antipolar o-ZrO2 (100) film (Pbca, freestanding, 6 cation layers thick), indexed on a 10.1 × 5.3 × 5.1 Å cell, with 1 H2O taken up on each face per 27 Å² cell by one-shot HSE06 on r2SCAN+rVV10 orbitals and geometries (remark: this method missed its lab check; sensitive to the arrangement of H; the k-mesh can miss a band edge) => ionisation potential from the bulk valence band maximum averaged over the two faces 7.78 eV
isolated TiO2(101) slab of 4 cation layers cleaved from bulk anatase (I41/amd), 2×1 cell, with 2 NH3 taken up on each face per 39 Å² cell by r2SCAN+rVV10 (remark: not checked against measurements; sensitive to the arrangement of H; the k-mesh can miss a band edge) => ionisation energy (mean of both faces) 4.69 eV, χ (mean of both faces) 2.04 eV, calculated band-gap energy (counting any surface states) 2.65 eV